{"formula": "CoNiFe6", "sg": "Cmmm", "case": "+6.75% shear strain between [010] and [100]", "xc": "DFT-HSE06", "DOS near EF (about ±0.2 eV) [states/eV per atom]": 0.407, "spin polarization around the Fermi energy [%]": -49.07, "maximum local spin moment [μ_B]": 3.135, "strain energy per atom [meV/atom]": 7.471, "τ_shear [GPa]": 3.669}
{"formula": "C2H5Cl", "sg": "P2_1/c", "case": "at 3 GPa", "xc": "B3PW91", "calculated smallest direct gap [eV]": 7.448}
{"formula": "HgZn4SeTe4", "sg": "Cm", "case": "at 3 GPa", "xc": "DFT-r2SCAN", "mh* (harmonic average over directions) [m0]": 0.393}
{"formula": "PtCuAl2", "sg": "Imm2", "xc": "MS-PBEl", "calculated VBM–CBM gap [eV]": 0.00}
{"formula": "NaNbO3", "sg": "Pm-3m", "case": "at 4 GPa", "xc": "DFT-HSE06", "remark": "without LO-TO splitting", "highest phonon wavenumber at q = 0 (without LO–TO splitting) [cm⁻¹]": 562}
{"formula": "TeCl", "sg": "P-1", "xc": "HSE06@PBE", "calculated smallest direct gap [eV]": 1.591}
{"formula": "Cs2N3I", "sg": "P4/mbm", "xc": "rSCAN", "remark": "doubtful", "electron effective mass m* [m0]": 0.67}
{"formula": "Ba3In2As2P2", "sg": "Cm", "case": "+0.75% biaxial strain in the (001) plane", "xc": "GW (G0W0@r2SCAN)", "calculated VBM–CBM gap [eV]": 0.72}
{"formula": "LaClAt2", "sg": "R3m", "case": "+3% biaxial strain in the (0001) plane", "xc": "r2SCAN+SOC", "calculated smallest direct gap [eV]": 1.662}
{"formula": "IrPd2Ge4", "sg": "P-1", "case": "+1% uniaxial strain along [001]", "xc": "PET-MAD-S 1.6 (machine-learned potential)", "volume [Å³ per atom]": 17.0}
{"formula": "Cd2SSe", "sg": "R-3m", "case": "+1.5% shear strain between [1-100] and [11-20]", "xc": "rev-vdW-DF2", "strain energy per atom [meV/atom]": 0.418, "τ_shear [GPa]": 0.428}
{"formula": "C24H20ClNO2Se2", "sg": "P-1", "xc": "r2SCAN+D3(BJ)", "remark": "doubtful", "mh* (harmonic average over directions) [m0]": 5.950}
{"formula": "InSb2Se", "sg": "P-1", "xc": "DFT-PBEsol", "volume [Å³ per atom]": 30.7}
{"formula": "SnSi4C", "sg": "Imm2", "case": "-2.4% biaxial strain in the (001) plane", "xc": "DFT (LDA)", "volume [Å³ per atom]": 17.2}
{"formula": "KScHfTiO6", "sg": "F-43m", "xc": "TASK", "electron effective mass m* [m0]": 0.88}
{"formula": "antimony(V) chloride", "sg": "P6_3/mmc", "case": "at 1.5 GPa", "xc": "PBEsol+D3(BJ)", "electron effective mass m* [m0]": 0.38}
{"formula": "C4N5S3", "sg": "P-1", "case": "-1% uniaxial strain along [010]", "xc": "HSE12", "calculated VBM–CBM gap [eV]": 0.00}
{"formula": "KGdSeS", "sg": "P2/m", "xc": "r2SCAN0", "net magnetic moment μ [μ_B/atom]": 1.75}
{"formula": "MnFeCo3Ni3", "sg": "P4mm", "case": "+1.2% biaxial strain in the (001) plane", "xc": "DFT (LDA)", "net magnetic moment μ [μ_B/atom]": 1.20}
{"formula": "La2Pd2Cd", "sg": "P4/mbm", "xc": "DFT-r2SCAN", "volume [Å³ per atom]": 24.8}
{"formula": "Mo3CrAl2C2", "sg": "P3m1", "xc": "DFT-PBEsol", "formation enthalpy [eV atom⁻¹]": -0.21}
{"formula": "CaYCu2Ga", "sg": "Imm2", "xc": "MACE-MPA-0 (machine-learned potential)", "modulus of rigidity (Hill average) [GPa]": 20.98, "Hill Young's modulus EH [GPa]": 56.05, "ν_VRH": 0.335, "polycrystalline P-wave velocity [km s⁻¹]": 3.994, "vt (polycrystal) [km s⁻¹]": 1.987, "θD from the mean sound velocity [K]": 243.1}
{"formula": "MnGeTe3", "sg": "R-3", "case": "spins alternating (0001) planes", "xc": "rev-vdW-DF2", "calculated VBM–CBM gap [eV]": 0.00}
{"formula": "CoPd2", "sg": "C2/m", "case": "spins ferromagnetic", "xc": "DFT-r2SCAN", "formation enthalpy [eV atom⁻¹]": -0.01}